{"formula": "amorphous In-Ga-Zn oxide (In:Ga:Zn = 4:2:3)", "case": "In atom (bonded to 4 O; to 5 O without the defect; 3.82 Å from the defect) at an O vacancy holding one H (charge -1; as H on metal; the missing O was bonded to 1 In, 1 Ga and 2 Zn; nearest metals Ga at 1.7 Å, Zn at 2.1 Å, In at 2.5 Å, Zn at 2.9 Å and Zn at 3.5 Å)", "xc": "r2SCAN", "remark": "not checked against measurements; a learned potential made the glass; it may ionize in a larger cell; metals trap two of the electrons, and in HSE06 such forms are almost never as stable as charge +1; without the cell's charged background, about 0.2 eV higher per unit of positive charge; with the core hole its sign may differ", "initial-state In 1s core-level binding energy shift relative to the In average in the defect-free film [eV]": 0.07, "initial-state In 1s core-level binding energy shift relative to the same atom in the defect-free structure [eV]": -0.04}
{"formula": "amorphous In-Ga-Zn-O (In:Ga:Zn = 2:1:2)", "case": "In atom (bonded to 5 O; 3.00 Å from the defect) at interstitial H (charge -1; as H on metal; nearest metals Zn at 1.8 Å, In at 1.8 Å, Zn at 3.0 Å, Ga at 3.0 Å and In at 3.0 Å)", "xc": "r2SCAN", "remark": "not checked against measurements; a learned potential made the glass; usually not the lowest form at this charge; includes a lasting rearrangement of the glass; without the cell's charged background, about 0.2 eV higher per unit of positive charge; with the core hole its sign may differ", "initial-state In 1s core-level binding energy shift relative to the In average in the defect-free film [eV]": -0.12, "initial-state In 1s core-level binding energy shift relative to the same atom in the defect-free structure [eV]": 0.03}
{"formula": "amorphous InGaZnO4", "case": "In atom (with a share of the trapped electrons; neighbours O at 2.15, 2.16, 2.19 and 2.20 Å; nearest metal Ga at 2.92 Å; 4.7 Å from the defect) at an O vacancy holding one H (charge -1; as H on metal; the missing O was bonded to 2 Ga and 1 Zn; nearest metals Ga at 1.9 Å, Zn at 2.5 Å, Ga at 2.9 Å, Ga at 3.1 Å and In at 3.6 Å)", "xc": "r2SCAN", "remark": "not checked against measurements; a learned potential made the glass; metals trap two of the electrons, and in HSE06 such forms are almost never as stable as charge +1; includes a lasting rearrangement of the glass; without the cell's charged background, about 0.2 eV higher per unit of positive charge; with the core hole its sign may differ", "initial-state In 1s core-level binding energy shift relative to the In average in the defect-free film [eV]": 0.30, "initial-state In 1s core-level binding energy shift relative to the same atom in the defect-free structure [eV]": -0.39}
{"formula": "amorphous In-Ga-Zn oxide (In:Ga:Zn = 10:1:1)", "case": "In atom (bonded to 6 O; 3.98 Å from the defect) at interstitial H (charge -1; as a hydroxyl; nearest metals Zn at 2.5 Å, In at 2.6 Å, In at 2.7 Å, In at 3.4 Å and In at 3.6 Å)", "xc": "r2SCAN", "remark": "not checked against measurements; a learned potential made the glass; it may ionize in a larger cell; metals trap two of the electrons, and in HSE06 such forms are almost never as stable as charge +1; includes a lasting rearrangement of the glass; without the cell's charged background, about 0.2 eV higher per unit of positive charge; with the core hole its sign may differ", "initial-state In 1s core-level binding energy shift relative to the In average in the defect-free film [eV]": 0.21, "initial-state In 1s core-level binding energy shift relative to the same atom in the defect-free structure [eV]": 0.00}
{"formula": "In2O3 with an amorphous structure", "case": "In atom (neighbours O at 2.09, 2.12, 2.20 and 2.20 Å; H at 1.73 Å; nearest metal In at 3.07 Å; 1.73 Å from the defect) at interstitial H (charge -1; as H on metal; nearest metals In at 1.7 Å, In at 2.0 Å, In at 3.0 Å, In at 3.1 Å and In at 3.1 Å)", "xc": "r2SCAN", "remark": "not checked against measurements; a learned potential made the glass; usually not the lowest form at this charge; includes a lasting rearrangement of the glass; without the cell's charged background, about 0.2 eV higher per unit of positive charge; with the core hole its sign may differ", "initial-state In 1s core-level binding energy shift relative to the In average in the defect-free film [eV]": 0.32, "initial-state In 1s core-level binding energy shift relative to the same atom in the defect-free structure [eV]": 0.02}
{"formula": "a-InGaO (In:Ga = 1:1)", "case": "In atom (bonded to 6 O; 4.00 Å from the defect) at an O vacancy holding one H (charge -1; as H on metal; the missing O was bonded to 2 In and 1 Ga; nearest metals In at 1.8 Å, In at 2.1 Å, Ga at 2.1 Å, In at 3.7 Å and Ga at 3.7 Å)", "xc": "r2SCAN", "remark": "not checked against measurements; a learned potential made the glass; metals trap two of the electrons, and in HSE06 such forms are almost never as stable as charge +1; without the cell's charged background, about 0.2 eV higher per unit of positive charge; with the core hole its sign may differ", "initial-state In 1s core-level binding energy shift relative to the In average in the defect-free film [eV]": -0.37, "initial-state In 1s core-level binding energy shift relative to the same atom in the defect-free structure [eV]": -0.13}
{"formula": "amorphous In-Zn oxide (In:Zn = 1:1)", "case": "In atom (with a share of the trapped electrons; neighbours O at 2.10, 2.17, 2.24, 2.37 and 2.49 Å; nearest metal In at 3.07 Å; 1.82 Å from the defect) at an O vacancy holding one H (charge -1; as H on metal; the missing O was bonded to 2 In and 1 Zn; nearest metals In at 1.6 Å, In at 1.8 Å, Zn at 2.3 Å, In at 3.2 Å and In at 3.3 Å)", "xc": "r2SCAN", "remark": "not checked against measurements; a learned potential made the glass; the structure isn't a minimum in HSE06; it may ionize in a larger cell; metals trap two of the electrons, and in HSE06 such forms are almost never as stable as charge +1; without the cell's charged background, about 0.2 eV higher per unit of positive charge; with the core hole its sign may differ", "initial-state In 1s core-level binding energy shift relative to the In average in the defect-free film [eV]": 0.42, "initial-state In 1s core-level binding energy shift relative to the same atom in the defect-free structure [eV]": 0.41}
{"formula": "amorphous In-Ga-Zn-O (In:Ga:Zn = 2:1:1)", "case": "In atom (with a share of the trapped electrons; neighbours O at 2.15, 2.20, 2.31 and 2.42 Å; nearest metal In at 2.81 Å; 1.83 Å from the defect) at an O vacancy (charge 0; the missing O was bonded to 2 In and 2 Zn; nearest metals In at 1.3 Å, In at 1.8 Å, Zn at 2.3 Å, Zn at 2.7 Å and Ga at 3.5 Å)", "xc": "r2SCAN", "remark": "not checked against measurements; a learned potential made the glass; includes a lasting rearrangement of the glass; with the core hole its sign may differ", "initial-state In 1s core-level binding energy shift relative to the In average in the defect-free film [eV]": 0.68, "initial-state In 1s core-level binding energy shift relative to the same atom in the defect-free structure [eV]": 0.36}
{"formula": "amorphous In-Ga-Zn-O (In:Ga:Zn = 3:1:2)", "case": "In atom (bonded to 5 O; 3.86 Å from the defect) at interstitial H (charge +1; as a hydroxyl; nearest metals In at 2.6 Å, In at 2.7 Å, Ga at 2.9 Å, In at 3.0 Å and Ga at 3.1 Å)", "xc": "r2SCAN", "remark": "not checked against measurements; a learned potential made the glass; without the cell's charged background, about 0.2 eV higher per unit of positive charge; with the core hole its sign may differ", "initial-state In 1s core-level binding energy shift relative to the In average in the defect-free film [eV]": 0.03, "initial-state In 1s core-level binding energy shift relative to the same atom in the defect-free structure [eV]": 0.04}